As1 La1 Na1 O12 Re1 Sr1 W1 (I-4) by HSE06 => total magnetic moment per atom 0.00 μ_B/atom
Cs2 La2 S3 (R-3m) by rev-vdW-DF2 => total magnetic moment per atom 0.02 μ_B/atom
Cl1 F35 Ga8 Gd1 In3 (P1) by r2SCAN (remark: the magnetic order is undecided) => total magnetic moment per atom 0.15 μ_B/atom
Hg3 Ni1 (Fmmm) by r2SCAN => total magnetic moment per atom 0.00 μ_B/atom
Y2ZrO4F2 (P-3m1) by r2SCAN+rVV10 => total magnetic moment per atom 0.00 μ_B/atom
Cs2 Ge1 Si1 (C2/c) by r2SCAN+rVV10 => total magnetic moment per atom 0.00 μ_B/atom
Li1 Mg7 N16 Y1 Zn15 (P3m1) by r2SCANh => total magnetic moment per atom 0.00 μ_B/atom
Ba3 C12 Ga2 (P-6m2) by r2SCAN+rVV10 => total magnetic moment per atom 0.00 μ_B/atom
OsIn2Ga (P42/mnm) by r2SCAN+rVV10 => total magnetic moment per atom 0.00 μ_B/atom
Al1 In1 O3 (Pnma) by LDA => total magnetic moment per atom 0.00 μ_B/atom
Ca1 Ge2 (P-3m1) by r2SCAN => total magnetic moment per atom 0.00 μ_B/atom
VO2F (P2/c) by r2SCAN+rVV10 => total magnetic moment per atom 0.00 μ_B/atom
O10 P2 Ti1 W1 (P2<sub>1</sub>) by r2SCANh => total magnetic moment per atom 0.00 μ_B/atom
Hg1 Sc16 Se32 Sr7 (Cm) by HSEsol => total magnetic moment per atom 0.00 μ_B/atom
Ba3 Ge2 Mg1 O8 (P-3) by r2SCAN => total magnetic moment per atom 0.00 μ_B/atom
H1 In2 K5 Li1 N1 S5 (Cc) by r2SCAN+rVV10 => total magnetic moment per atom 0.00 μ_B/atom